HSE06 ΔSCF on r²SCAN+rVV10 geometries predicts that an F atom (bonded to C; one of 6 alike) of intact adsorbed hexafluoroacetylacetone (enol) on fluorinated (-111) surface of monoclinic HfO2 with 18.3 F atoms per nm² (surface coverage 0.76 nm⁻²) (remark: not checked against measurements; the surface is metastable, as it has a lower form; a bond of the surface opens) has a core-level F 1s binding-energy shift (relative to F bonded to C in gaseous Hhfac, a mean over 6 such atoms) of -0.09 eV.